DFT results

Crystal, Space group, Case, Method, Result
BaSrCu2Si2, -, "(11-20) film, about 8 Å thick", PBEsol, lattice parameter along the a axis 7.094 angstrom; cell length b 9.506 angstrom; average nearest-neighbor distance 2.585 angstrom; height difference Δz between the highest and lowest atoms 6.553 angstrom
V₃CoGaSe₈, #160, "substitutional arsenic on the selenium site (As_Se) (next to 1 Ga and 3 V), 1-in-16 replacement", PBEsol, lattice parameter along the a axis 7.032 angstrom; lattice parameter c 17.20 angstrom; average of the 4 shortest interatomic distances from the doping site 2.519 angstrom; relative variation of the volume per atom 0.211 %
MgZn₆S₃Te₄, #8, -, r2SCAN, lattice parameter along the a axis 17.92 angstrom; cell length b 12.44 angstrom; lattice parameter c 10.12 angstrom
ZrInSeS, #160, "substitutional tungsten on the zirconium site (WZr), 1-in-7 replacement", PBEsol, lattice parameter along the a axis 3.544 angstrom; lattice parameter c 24.64 angstrom; average of the 6 shortest interatomic distances from the doping site 2.539 angstrom; relative variation of the volume per atom -1.206 %
SrAuAg₂, #160, -, r2SCAN, lattice parameter along the a axis 4.709 angstrom; lattice parameter c 15.38 angstrom; ρ_calc 8.438 g/cc; average nearest-neighbor distance 2.877 angstrom; shortest nearest-neighbor distance 2.778 angstrom
La₃Y₁₂Sc, #123, "substitutional gadolinium on the lanthanum site (GdLa) (site 2 of 2), 1-in-6 replacement", PBEsol, lattice parameter along the a axis 4.987 angstrom; lattice parameter c 19.94 angstrom; average of the 12 shortest interatomic distances from the doping site 3.528 angstrom; relative variation of the volume per atom -0.501 %
MgCd₄O₅, #82, -, PBEsol, lattice parameter along the a axis 7.835 angstrom; lattice parameter c 4.982 angstrom; ρ_calc 6.016 g/cc; average nearest-neighbor distance 2.084 angstrom; shortest nearest-neighbor distance 1.975 angstrom
HfNb₃C₄, #65, -, r2SCAN, lattice parameter along the a axis 6.395 angstrom; cell length b 9.033 angstrom; lattice parameter c 3.191 angstrom